Calculated properties

Within HSE06 hybrid DFT, Sn2SSe (Pmn2_1) is found to have a computed band-gap energy of 1.07 eV. Measurements on unstrained TiO2 (rutile, P42/mnm) find a band gap of 3.03 eV (direct forbidden). rutile TiO2 (P42/mnm) (+1.2% uniaxial strain along [001]) was studied in GW (G0W0 from PBE), where its computed band-gap energy equals 2.95 eV. CdMg3F8 (Cmmm) ([100] axis strained uniaxially by +4.5%) was studied in PBE0@PBE, where its computed band-gap energy equals 7.79 eV. AlGa2YN4 (Pm) (+1.6% strain along the [100] axis, no transverse cell relaxation) was studied in HSE06@PBE, where its computed band-gap energy equals 2.54 eV. Experiment gives unstrained Sb2S3 (antimonite, Pnma) a band gap of 1.7 eV. Within PBE0@PBE, Sb2S3 (antimony(III) sulfide) (C2/m) (ε_biax = +1.5% in the (001) plane) is found to have a computed band-gap energy of 1.85 eV. Measurements on HfSiO4 (amorphous) find a band gap of 6.0 eV. Within rev-vdW-DF2, HfSiO4 (hafnium orthosilicate) (C2/m) is found to have a computed band-gap energy of 4.83 eV. Within r2SCAN meta-GGA, AlTa2N3 (Immm) (under 8 GPa pressure) is found to have a computed band-gap energy of 0.00 eV. BeIBr (Ima2) was studied in PBE+D3(BJ), where its computed band-gap energy equals 4.45 eV. BePbSSe (R3m) was studied in AM05 (remark: doubtful: it relaxed to a cell whose proportions differ from the given one's by over 8%), where its computed band-gap energy equals 0.57 eV. Within DFT-LDA, Pb2Cd4SeS5 (P3m1) is found to have a computed band-gap energy of 0.83 eV. Within r2SCANh, SrCd2As2 (P-3m1) is found to have a computed band-gap energy of 1.24 eV. Ti2SiGeO8 (Imm2) was studied in HSE03, where its computed band-gap energy equals 2.91 eV. As measured, Al0.5In0.5N (alloy, wurtzite, P63mc) has an optical gap of 2.56 eV (film, sputtered on sapphire, degenerate n-type 10^20-10^21 cm-3, Burstein-Moss shifted). Within DFT (PBEsol), AlInN2 (P3m1) (under 10 GPa pressure) is found to have a computed band-gap energy of 1.07 eV. Experiment gives GaAs (F-43m) a band gap of 1.4 eV (zincblende). zinc-blende gallium(III) arsenide was studied in HSE06 hybrid DFT, where its computed band-gap energy equals 1.36 eV. Mg2SiGeO6 (Cm) was studied in HSE06@PBE, where its computed band-gap energy equals 4.96 eV. Experiment gives unstrained GeO2 (rutile, P42/mnm) a band gap of 4.68 eV. rutile germanium oxide ([110] axis strained uniaxially by -0.75%) was studied in DFT-LDA, where its computed band-gap energy equals 1.14 eV.